First-principles data

compound	space group	system	functional	remark	result
wurtzite-type AlN with zinc substituted on 8.33% and hafnium on 8.33% of the cation sites	-	(0001) epitaxial film, -3% biaxial strain, alloy modeled by one Al40Zn4Hf4N48 SQS	r2SCAN+rVV10	not checked against measurements	static dielectric constant perpendicular to c at fixed strain 8.22; ε33^S (static) 10.46
an isolated pair of neutral Sc and Hf atoms	-	lowest electronic state found, classical scattering by the repulsive part of the potential, Sc striking Hf at rest, by laboratory energy	scalar-relativistic r2SCAN	not checked against measurements	nuclear stopping cross-section εn at an incident energy of 125 eV 166 eV Å²; nuclear stopping cross-section εn at an incident energy of 376 eV 313 eV Å²; nuclear stopping cross-section εn at an incident energy of 1252 eV 580 eV Å²; nuclear stopping cross-section εn at an incident energy of 3756 eV 920 eV Å²
CO adsorbed on the hydroxylated monoclinic HfO2 (001) surface (7.6 bridging OH/nm²)	-	0.95 intact molecules per nm²	HSE06-D3//r2SCAN+rVV10	not checked against measurements	E_ads (negative for stable adsorption) -0.40 eV
the intermediate in the aqueous cleavage of the Si-N bond of Si(OPO(OH)2)(OH)2-NHSiH3 (a cluster model of nitride in phosphoric acid) by HF with H3O⁺	-	3 further explicit waters, etchant at 1 mol/L, its parts already together, associative path; at this point: adduct	ωB97M-V/SMD//B3LYP-D4	-	Wiberg bond order between the central Si and the leaving N 0.42; IAO charge on the central Si atom 1.91 e; IAO charge on the leaving N -0.94 e; WBI of the newly formed Si–F bond 0.54
alpha-cristobalite SiO2 (101) surface, single silanol coverage 4.9 /nm²	-	reaction O-SiMe2(NMe2)* + O3 → O-SiMe2(NMeCH2-OOOH)* (oxidant's insertion; following O-H* + SiMe2(NMe2)2 → O-SiMe2(NMe2)* + HNMe2; the grafted Si is bonded to one O of the surface), 1.63 nm² simulation cell	r2SCAN+rVV10	not checked against measurements	product energy referenced to the separated reactants -2.11 eV; reaction energy for the lowest-energy site found, from separated reactants to product -2.51 eV
a-InGaZnO4 obtained at a quenching rate of 270 K ps⁻¹	-	Ga atom (with a share of the trapped electrons; neighbours O at 1.86, 1.87 and 1.90 Å; nearest metal Ga at 2.37 Å; 4.18 Å from the defect) at interstitial H (charge -1; as a hydroxyl; nearest metals Ga at 2.3 Å, Ga at 2.6 Å, In at 2.9 Å, Ga at 2.9 Å and Zn at 3.0 Å)	r2SCAN	not checked against measurements; a learned potential made the glass; metals trap two of the electrons, and in HSE06 such forms are almost never as stable as charge +1; includes a lasting rearrangement of the glass; without the cell's charged background, about 0.2 eV higher per unit of positive charge; with the core hole its sign may differ	initial-state Ga 1s core-level binding energy shift relative to the Ga average in the defect-free film -0.05 eV; Ga 1s BE shift (initial state only, same atom, defective minus pristine) -0.35 eV
isolated Ar⁰–Tc⁰ atom pair	-	lowest-energy spin-unrestricted solution found	scalar-relativistic PBE0	unlike r2SCAN's	excess of α over β electrons at an interatomic distance of 2 Å 3
manganese impurity at the CSL Σ5 (310)[001] symmetric tilt boundary in fcc iridium	-	one solute per 0.94 nm² of boundary area	PBEsol	only its sign in r2SCAN was checked against measurements	free-surface minus interface segregation energy per solute atom (Rice-Wang, negative = embrittling), with the solute at its as-cleaved surface site 0.05 eV
rutile TiO2 with 3 Ge for Ti in 8 formula units	-	one quasi-random cell, stress-free, space group C2/m, the ideal rutile cell's axes a ≤ b, single domain at 0 K and fixed strain	PBEsol	the same calculation in r2SCAN+rVV10 missed its lab check; undoped rutile TiO2 comes out much too soft	isotropic average of the static dielectric tensor 55.3; static dielectric tensor component εaa 59.7; εb(0) 59.7; static k value in the c direction 46.4
hexagonal TaN	P-6m2	W_i migration	r2SCAN	-	net atomic charge of W from Bader analysis, lowest-energy state -0.20 e; magnetic moment of W in the lowest-energy state 0.0 μB; relaxation volume in the lowest-energy state 27.3 Å^3; nearest tungsten-nitrogen separation in the lowest-energy state 2.06 angstrom; nearest tungsten-tantalum separation in the lowest-energy state 2.35 angstrom
gas-phase reaction cyclo[C(CH2CH3)(SiCl3)CHCHCHCH] → cyclo[C(CHCH3)CHCHCHCH] + SiHCl3	-	-	ωB97M-V//PBE0-D3(BJ)	not checked against measurements	ΔrH(298 K) 124.5 kJ/mol
amorphous InGaZnO_x (In/Ga/Zn molar ratio 1/3/2)	-	O atom (bonded to 2 Ga and 2 Zn at 1.91 to 2.17 Å), pristine, quenched model 3	HSE06 on r2SCAN geometries	such values missed their lab check; a learned potential made the glass; the sign means little, as η is near 1	¹⁷O quadrupolar coupling constant C_Q 3.12 MHz
H_i point defect near the interface of a-HfO2 on a-InGaZnO4	-	d = 0.5 Å from interface 1 into a-HfO2, bonding: 1 O (q = +1), 1 In + 1 Zn (q = -1)	HSE06	one site in one model	total spin magnetisation in charge state -1 0.00 μB; minimum bond length at the H atom (H–Zn bond), charge state -1 1.607 angstrom; IAO partial charge on H (charge state -1) -0.31 e
the gas-phase silylation Co(CH2CHCH2)(CO)3 + Si2H6 → Co(SiH3)(CO)3 + SiH3CH2CHCH2	-	-	CCSD(T)//ωB97X-D3(BJ)	not checked against measurements; a large T1 diagnostic	ΔrH(298 K) 67.2 kJ/mol
Hf0.5Zr0.5O2/SiO2 gate stack on Si(001)	-	Si atom (bonded to 1 O at 1.66 Å and 2 Si at 2.31 to 2.32 Å; 0.0 Å from the defect's centre; 0.6 Å into the Si from the Si/SiO2 interface at the channel's upper face) at a Si dangling bond (backed by two Si and one O) (charge 0; spin moment 1 μB; 0.6 Å into the Si from the Si/SiO2 interface at the channel's upper face) in a stack	HSE06	one small model of the interface	ground-state IAO charge of Si 0.52 e
Pt adatom on a free-standing GaS monolayer containing a single top-layer S vacancy	-	landing site for approach from below	r2SCAN+rVV10	this method missed its lab check	h above the central plane of the sheet -2.56 angstrom
gaseous TaCl4(NC4H8)⁺	-	doublet, cation of: tetrachloro(pyrrolidino)tantalum	ωB97X-D3(BJ)	-	most positive spin population of an individual chlorine atom from Hirshfeld analysis 0.04; Hirshfeld spin population on the pyrrolidino ligand 0.93
gaseous RuO2Br⁺	-	triplet, cation of: bromodioxoruthenium	ωB97X-D3(BJ)	a ground state's spin is unsure	energy of zero-point vibrations 0.185 eV
gas-phase ligand exchange Cu(P(CH3)3)(acac) + AlH3 → CuH(P(CH3)3) + AlH2(acac)	-	acac: acetylacetonate	ωB97X-D3(BJ)	-	new Cu–H bond length in the first product 1.54 angstrom; Cu–H Mayer bond order in the first product (new bond) 0.95; Hirshfeld atomic charge of copper in product 1 0.06 e; interatomic distance R(Al-O) of the newly created bond in the second product 1.84 angstrom; Al–O Mayer bond order in the second product (new bond) 1.38; q(Al) (Hirshfeld, second product) 0.41 e
Si(OH)2F–OSiH3 + H2O (aqueous Si–O cleavage, SiO2 cluster model)	-	in pure water, 3 extra waters treated explicitly, associative pathway other than the most favorable one found	ωB97M-V/SMD//B3LYP-D4	this method missed its lab check	effective activation Gibbs energy at 25 °C (maximum rise above the lowest preceding minimum, reactants included) 65.4 kJ/mol
reaction Ti(CH3)2Cp2(g) + 2 SiH3CH3(g) → TiSi2(s) + 14/5 CpH(g) + 28/5 H2(g)	-	-	ωB97M-V with measured sublimation enthalpies and rev-vdW-DF2's formation energy of the solid	this method missed its lab check	298 K reaction enthalpy 2.18 eV
splitting of chemisorbed SiCl2 into adsorbed SiCl and a chlorine adatom on Si-terminated NiSi2(111)	-	-	optB88-vdW//rev-vdW-DF2	not checked against measurements	reaction energy with each species adsorbed separately -0.19 eV
the fcc Rh(111) / 3.6 N atoms per nm² / fcc Rh(111) junction	-	listed from the bottom up, close-packed rows parallel, the two leads aligned	r2SCAN	an idealized interface	average Bader charge per N atom in the interlayer -0.90 e; shortest N-Rh contact 2.01 angstrom
pristine RuAl (110) facet	-	O atom (bonded to C, and to Ru of the surface; one of 4 alike) of intact adsorbed Cr(CO)6, coverage 1.00 × 10¹⁴ cm⁻²	RPBE ΔSCF on r2SCAN+rVV10 geometries	not checked against measurements; at best metastable, as a reacted form is lower	O 1s binding energy shift relative to O bonded to C in gas-phase Cr(CO)6 (work function of the adsorbate-free surface added) -4.21 eV